First-principles data

When AgCdHgBSe₄ [No. 82] (+2% uniaxial deformation along [100]) is calculated with GW (G₀W₀@r2SCAN), the calculated band gap is 0.7 eV.
When C2H9N11O8 [C2/c] is calculated with DD-r2SCANH, the calculated band gap is 6.4 eV.